Computed values

At the vdW-DF3-opt1 level, substitutional hydrogen on the oxygen site (HO) in anti-CdI2-type dititanium oxide (#164) (1 in 9) shows an average DOS within approximately ±0.4 eV of the Fermi level of 0.524 states/eV per atom.
According to DFT-r2SCAN, Cu₂MnGeTe₄ (#42) has an average DOS within approximately ±0.4 eV of the Fermi level of 0.147 states/eV per atom, a spin polarisation in the vicinity of the Fermi level of -12.36 % and a maximum spin magnetic moment on a single atom of 4.331 Bohr magnetons.
According to DFT (LDA), NiAu₃As₈ (#148) has an average DOS within approximately ±0.4 eV of the Fermi level of 0.426 states/eV per atom.
According to HSEsol, Sc3Zr5N8 (R-3m) has an average DOS within approximately ±0.4 eV of the Fermi level of 0.227 states/eV per atom.